DFT results

Na2PaNp2Se6 [C2/m] was studied in r2SCAN+rVV10, where its mean electron effective mass equals 1.50 electron masses.